First-principles data

When Sr2CoScO6 in C2/m is calculated with r2SCAN+U, the relative change in magnetic moment per unit volumetric strain, (dM/M)/(dV/V) is 0.44 and the B is 161 GPa.

We ran r²SCAN on AgVS2 in P6_3/mmc and found that its relative change in magnetic moment per unit volumetric strain, (dM/M)/(dV/V) is 6.48 and its B is 63.7 GPa.

When V2Ir3Pt3 in Pm is calculated with r²SCAN, the relative change in magnetic moment per unit volumetric strain, (dM/M)/(dV/V) is 7.36 and the B is 301 GPa.

When ScCoP in Pnma is calculated with r²SCAN, the relative change in magnetic moment per unit volumetric strain, (dM/M)/(dV/V) is 2.77 and the B is 154 GPa.

We ran r²SCAN on V2Fe5SiB2 in P4/mbm and found that its relative change in magnetic moment per unit volumetric strain, (dM/M)/(dV/V) is 8.33 and its B is 290 GPa.

When Ti2PdAuAl2 in P-6m2 is calculated with r²SCAN, the relative change in magnetic moment per unit volumetric strain, (dM/M)/(dV/V) is 0.61 and the B is 142 GPa.

We ran r2SCAN+U on Mn2AlO6 in P-31m and found that its relative change in magnetic moment per unit volumetric strain, (dM/M)/(dV/V) is 0.78 and its B is 217 GPa.

We ran r²SCAN on Sc2ZrZn9 in R-3m and found that its relative change in magnetic moment per unit volumetric strain, (dM/M)/(dV/V) is 1.04 and its B is 101 GPa.